initially bare amorphous HfO2, then modified (O replaced by 2 Br: 2.5 per nm²), recoil ejection of HfBr from the surface, kick along the outward normal to the group HfBr as a whole with ligands that it shared with its neighbours, which has 3 Hf-O, 3 Hf-Br and 1 Br-Hf bonds to the surface and whose Hf lies 1.62 Å below the highest atom, 1.19 nm² cell at 0 K, one trajectory after a recoil of 20.29 eV, the departing fragment being the kicked atoms with any ligands that hung on them, less any that have broken away by r²SCAN molecular dynamics (remark: a learned potential made the glass) → kinetic energy of the departing fragment along the normal (at 14.57 fs) 18.00 eV, kinetic energy of the departing fragment along the normal (at 29.11 fs) 14.51 eV, kinetic energy of the departing fragment along the normal (at 44.16 fs) 11.63 eV, kinetic energy of the departing fragment along the normal (at 62.25 fs) 9.50 eV, kinetic energy of the departing fragment along the normal (at 80.79 fs) 7.73 eV, kinetic energy of the departing fragment along the normal (at 104.98 fs) 5.37 eV